{"compound": "NbTa6", "space_group": "R-3", "method": "BEEF-vdW", "volume [Å3/atom]": 18}